Simulation summary

Formula, Space group, Case, Method, Remark, Result
reaction Ru(chd)(CO)3(g) + 6 AlH3(N(CH3)3)(g) → RuAl6(s) + C6H6(g) + 6 N(CH3)3(g) + 3 CO(g) + 10 H2(g), -, "chd: 1,3-cyclohexadiene", optB88-vdW//rev-vdW-DF2, "this method missed its lab check, putting depositions too far uphill", "ΔE_elec of reaction 1.50 eV; free energy of reaction, ΔGr, at 200 °C and a partial pressure of 1 bar for each gas -6.95 eV; free energy of reaction, ΔGr, at 300 °C and a partial pressure of 1 bar for each gas -8.54 eV; free energy of reaction, ΔGr, at 400 °C and a partial pressure of 1 bar for each gas -10.15 eV"
wurtzite ZnO with Ca on 8.33% of the cation sites, -, "(0001) film at 0% biaxial strain, one quasi-random Zn44Ca4O48 cell", DFT-LDA, not checked against measurements, stiffened longitudinal acoustic velocity along c 6.31 km s⁻¹
"CO/monolayer WS₂, freestanding", -, "coverage 0.72 per nm², intact", rev-vdW-DF2//r2SCAN+rVV10, not checked against measurements, adsorption energy (negative if bound) -0.10 eV
decomposition of surface-bound CF₃C(O)CO to surface-bound CC(CF₃)O and oxygen adatom on Rh(211), -, -, harmonic transition-state theory on RPBE//rev-vdW-DF2, -, "log10 kf(200 °C) in s⁻¹ 3.1; log10 kf(300 °C) in s⁻¹ 4.8; log10 kf(400 °C) in s⁻¹ 6.0; 300 °C reverse rate constant per site at unit coverages, log10(k/s⁻¹) 1.2"
amorphous indium gallium zinc oxide with an atomic ratio of In:Ga:Zn = 10:1:1, -, "O atom (bonded to 4 In; 4.00 Å from the defect) at interstitial H (charge -1; as H on metal; nearest metals In at 2.0 Å, In at 2.0 Å, In at 2.5 Å, In at 3.0 Å and Zn at 3.1 Å)", LAK on r2SCAN geometries, such values missed their lab check; a learned potential made the glass; usually not the lowest form at this charge, ¹⁷O QCC (C_Q) 3.76 MHz
the Si vacancy on Ru/Si-terminated CsCl-type RuSi(211), -, ideal cut, RPBE + transition-state theory with r2SCAN vibrations, the same calculation in r2SCAN missed its lab check on pure metals' adatoms; this ideal face wouldn't be stable in equilibrium, "log10 of the surface-defect hopping diffusivity in cm²/s at 300 °C, parallel to [01-1] -12.5; common logarithm of the surface mass-transport product δD (cm³/s) for diffusion along [01-1] in stoichiometric material at 100 °C -50.2; common logarithm of the surface mass-transport product δD (cm³/s) for diffusion along [01-1] in stoichiometric material at 300 °C -36.3; common logarithm of the surface mass-transport product δD (cm³/s) for diffusion along [01-1] in stoichiometric material at 400 °C -32.4"
bare ruthenium(0001), -, "tricarbonyl(1,3-cyclohexadiene)ruthenium adsorbed on a full inhibitor layer of acetic acid (bound by AcOH → C2H3O2* + ½ H2; 7.6 per nm²), less one molecule per cell,, 1.57 nm² cell", r2SCAN+rVV10, not checked against measurements, "adsorption energy for molecular (undissociated) adsorption, negative if favorable -0.52 eV"
substitutional N at the O site in a-InGaZnO with In:Ga:Zn = 1:1:2, -, "at an O site originally bonded to Zn at 1.92 Å, Zn at 1.95 Å, In at 2.11 Å, Fermi level at the conduction band minimum, against ½N2 and ½O2", HISS, "a learned potential made the glass; not checked against measurements, and a related check on crystals missed; a single hole may be bound too weakly; one site in one model", formation energy at charge 0 4.72 eV
"Cu native-oxide surrogate, Cu₂O(100) with 5.6 bridging OH per square nanometer", -, "inhibitor layer of butylphosphonic acid (bound by BuPO3H2 + OH* → PC4H10O3* + H2O), 1.43 nm² cell", rev-vdW-DF2//r2SCAN+rVV10, r2SCAN+rVV10 missed its lab check on layers' densities and losses, "saturated surface coverage, with filling stopped when sites run out or the energy gain per further molecule is more than 1.0 eV below that of the first 5.6 molecules per nm²"
the gas-phase ion-pair formation e⁻ + SiH(NSi2H6) → SiH⁻ + NSi2H6⁺ (rearranged) + e⁻, -, -, r2SCAN-D4//ωB97X-D3(BJ), not checked against measurements, reaction threshold energy from thermochemistry at 0 K 8.94 eV
amorphous InGaZnO4 of low density (5.24 g/cm³), -, "In atom (bonded to 5 O; 2.64 Å from the defect) at interstitial H (charge +1; as a hydroxyl; nearest metals Zn at 2.6 Å, In at 2.6 Å, In at 2.7 Å, Zn at 2.9 Å and Zn at 3.1 Å)", LAK on r2SCAN geometries, "such values missed their lab check, which had only other elements; a learned potential made the glass", ¹¹⁵In quadrupolar coupling constant C_Q -142 MHz
loss of Br⁻ from gaseous ScCl₂Br⁻ to give ScCl₂, -, -, ωB97M-V//ωB97X-D3(BJ), "not checked against measurements; unsure, as CCSD(T) disagrees", fragmentation energy at 0 K 3.11 eV
"monoclinic Hf₀.₅Zr₀.₅O₂ (P21/c) alloyed with Ca and W at 6.25% and 6.25% of the metal sites, respectively", -, "stress-free, one quasi-random Hf14Zr14Ca2W2O64 cell", r2SCAN+rVV10, not checked against measurements, average high-frequency dielectric constant ε∞ 4.82
Zr-substituted rutile TiO₂ (1 Zr_Ti per 8-f.u. cell), -, "(101) film clamped to the lattice of RuO2, space group P-1, the ideal rutile cell's axes", PBEsol on r2SCAN+rVV10 geometries, not checked against measurements; for one orientation of the dopants, mean Born effective charge Z*aa of Ti 6.37 e; average Z*bb(Ti) 6.06 e; site-averaged BEC of Ti along c 7.35 e; mean Born effective charge Z*aa of Zr 6.30 e; average Z*bb(Zr) 5.92 e; site-averaged BEC of Zr along c 7.13 e
low quartz (SiO₂), -, "carbon incorporated on the silicon sublattice (CSi), charge -1, spin 1/2, about C1 symmetry, nucleus: O with 1 C at 1.36 Å and 1 Si at 1.63 Å, 1.36 Å from the atom with the most spin, the higher in isotropic coupling's size of 2 such", HSE06 hybrid DFT, this charge is never the stable one, ¹⁷O principal hyperfine coupling constant (smallest in magnitude) 10.1 MHz; intermediate-magnitude principal value of the ¹⁷O hyperfine tensor 11.0 MHz; principal component of A(¹⁷O) with the largest absolute value -39.9 MHz; core-polarisation term of the isotropic ¹⁷O HFCC 12.1 MHz
electron ionization of gaseous SiCl(NH₂) with neutral loss of SiCl to leave NH₂⁺ and 2 free electrons, -, -, CCSD(T)//ωB97X-D3(BJ), not checked against measurements, reaction threshold energy from thermochemistry at 0 K 15.61 eV
HfO₂ (Pca2₁) doped with Ti at 25% of the cation sublattice, -, "stress-free, one quasi-random Hf24Ti8O64 cell", DFT-LDA, not checked against measurements, calculated band gap Eg (counting any defect levels) 2.7 eV
amorphous indium gallium zinc oxide with an atomic ratio of In:Ga:Zn = 4:1:1, -, "O atom (bonded to 3 In and 1 Zn; 2.53 Å from the defect) at interstitial H (charge +1; as a hydroxyl; nearest metals Zn at 2.4 Å, In at 2.5 Å, In at 2.6 Å, In at 2.7 Å and In at 2.7 Å)", HSE06 on r2SCAN geometries, such values missed their lab check; a learned potential made the glass, ¹⁷O QCC (C_Q) 4.10 MHz
3C-SiC, F-43m, "Cd on C's site, charge +1, 3 unpaired electrons, no free-carrier scattering, 1e20 defects/cm³", r2SCAN + T-matrix and Boltzmann transport, this method missed its lab check on dopants that give free carriers; leaves out scattering by the defect's spin or reorientation; may not be converged in the phonon mesh, "κL (300 K, defect mass perturbation only) 199 W/mK"
cubic Nb, "Im-3m, cubic", substitutional gold impurity (AuNb), RPBE + defect scattering theory, -, dilute-limit defect resistivity per at.% 3.28 μΩ cm per at.%
electron-impact polar dissociation of Te(CF₃) gas to Te⁻ + CF₃⁺, -, -, PBE0-D3(BJ)//ωB97X-D3(BJ), not checked against measurements, reaction threshold energy from thermochemistry at 0 K 9.28 eV
gaseous MgCp(NH2), -, -, PBE0-D3(BJ), -, "molecular dipole moment 0.60 D; ε_HOMO -5.94 eV; calculated E_gap (HOMO-LUMO) 5.38 eV; E_ZPE 282.3 kJ/mol; standard absolute molar entropy, 298 K 371 J/(mol K); strongest infrared absorption peak, harmonic wavenumber 806 cm^-1"
cubic Laves phase ZrNi₂, -, r2SCAN structure, DFT (PBEsol), the lattice has imaginary phonons at 295 K in one or more functionals, vF (Fermi-surface average) 2.65 ×10⁵ m/s
isolated system of one neutral lithium atom and one neutral argon atom, -, "lowest electronic state found, spin-unrestricted", scalar-relativistic ωB97M-V, unlike r2SCAN's, twice the total spin projection (2S_z) at 0.05 Å 1; twice the total spin projection (2S_z) at 0.07 Å 1; twice the total spin projection (2S_z) at 0.125 Å 1